First-principles data

We ran HSE06 on BiZn6Al6Ir5O24 [P-3m1] and found that its computed smallest direct gap is 2.11 eV and its computed energy gap including spin-orbit interaction is 1.94 eV.

We ran HSE06 on CaTiTeO6 [P312] and found that its computed smallest direct gap is 4.59 eV.

When TlSr2MnMoReO12 [C2/c] is calculated with HSE06, the computed smallest direct gap is 2.04 eV.

When NdWN3 (neodymium tungsten nitride) [R3c] is calculated with MS2 (remark: 4f levels left out), the computed smallest direct gap is 1.61 eV.

When Ca4Ti3O10 (calcium titanium oxide) [Pbca] is calculated with HSE06, the computed smallest direct gap is 4.05 eV.

We ran HSE06 on Cd2InO2(BO3) [Pbam] and found that its computed smallest direct gap is 2.92 eV and its computed energy gap including spin-orbit interaction is 2.86 eV.

We ran HSE06 on Cs2MnSe2 (cesium manganese selenide) [P2/m] and found that its computed smallest direct gap is 2.54 eV.

We ran HSE06 on RuBe2H6 (ruthenium beryllium hydride) [R-3] and found that its computed smallest direct gap is 4.76 eV and its computed energy gap including spin-orbit interaction is 4.27 eV.